Simulation summary

Calculations on NbWMo2 [Pm, monoclinic] (+2% biaxial strain in the (001) plane, other dimensions held) with PBEsol (remark: doubtful) yield an elastic strain energy of 21.59 meV per atom. With PBEsol, we obtain for monoclinic InGaO3 (-3% biaxial strain in the (001) plane) an elastic strain energy of 19.57 meV per atom and a direction-averaged in-plane stress σip (positive for tension) of -8.019 GPa. With SevenNet-l3i5 (machine-learned potential), we obtain for GaAlNP [Pmc2_1, orthorhombic] (+0.75% biaxial strain in the (001) plane) an elastic strain energy of 0.742 meV per atom and a direction-averaged in-plane stress σip (positive for tension) of 1.029 GPa. Calculations on Ge3SiO8 [R-3, rhombohedral] (+1.6% uniaxial strain along [1-100]) with rigid-ion Morse (force field) yield an elastic strain energy of 1.870 meV per atom and a longitudinal stress in uniaxial tension (+) or compression (−) of 4.184 GPa. Calculations on SiO2 [C2221] (-1.5% biaxial strain in the (100) plane) with Vashishta (force field) yield an elastic strain energy of 1.453 meV per atom and a direction-averaged in-plane stress σip (positive for tension) of -1.115 GPa. With SevenNet-l3i5 (machine-learned potential), we obtain for Pb6SSe2Te3 [C2, monoclinic] (+0.8% biaxial strain in the (100) plane) an elastic strain energy of 0.628 meV per atom and a direction-averaged in-plane stress σip (positive for tension) of 0.295 GPa. Calculations on TiNiGe [Pnma, orthorhombic] (-1.2% biaxial strain in the (010) plane) with BLYP yield an elastic strain energy of 3.253 meV per atom and a direction-averaged in-plane stress σip (positive for tension) of -2.947 GPa. With LAK, we obtain for WMn [Cmmm] (+3.38% shear strain between [100] and [001]) (remark: doubtful: it includes the strain energy of another functional's geometry) an elastic strain energy of 8.826 meV per atom. Calculations on BaSrAu10 [P6/mmm] (+1.6% uniaxial strain along [0001]) with PBEsol+D3(BJ) (remark: doubtful: it includes the strain energy of another functional's geometry) yield an elastic strain energy of 4.517 meV per atom. Calculations on In4Te2SeS [P3m1, trigonal] (+1% uniaxial strain along [11-20]) with PBE+D3 yield an elastic strain energy of 0.421 meV per atom and a longitudinal stress in uniaxial tension (+) or compression (−) of 0.436 GPa. With PET-MAD-S 1.6+D3(BJ) (machine-learned potential), we obtain for Cd2ZnCl6 [C2/m, monoclinic] (+1.6% biaxial strain in the (010) plane) an elastic strain energy of 1.712 meV per atom and a direction-averaged in-plane stress σip (positive for tension) of 0.705 GPa. Calculations on SrCaVO4 [I4mm, tetragonal] (+6.75% shear strain between [001] and [110]) with MACE-MPA-0 (machine-learned potential) yield an elastic strain energy of 11.52 meV per atom and a shear stress τ of 4.228 GPa. Calculations on In2GaYN4 [Pm, monoclinic] (+2% uniaxial strain along [001]) with r²SCAN yield an elastic strain energy of 2.672 meV per atom and a longitudinal stress in uniaxial tension (+) or compression (−) of 2.981 GPa. With PET-OMAD-S (machine-learned potential), we obtain for ZrPt3Si3Ge [Pm, monoclinic] (+1% biaxial strain in the (001) plane) an elastic strain energy of 2.162 meV per atom and a direction-averaged in-plane stress σip (positive for tension) of 2.185 GPa. Calculations on WSSe [P-6m2] (+4.5% biaxial strain in the (0001) plane) with PET-OMat-S+D3(BJ) (machine-learned potential) yield an elastic strain energy of 55.49 meV per atom and a direction-averaged in-plane stress σip (positive for tension) of 9.888 GPa. Calculations on a two-dimensional (2D) nanosheet of BiInSe3 (-1.6% biaxial strain in its plane) with CHGNet 0.3.0 (machine-learned potential) yield an elastic strain energy of 1.149 meV per atom and an average in-plane stress σ2D (+ tensile, − compressive) of -0.439 N/m.